First-principles data

Within HSE06 hybrid DFT, LiGaSb2 (Pca21) is found to have a theoretical minimum vertical gap between the valence and conduction bands of 0.14 eV.

Within linear response in r2SCAN, Nb₆C₅H (C2/m) is found to have an electron-phonon coupling parameter λel-ph of 0.73.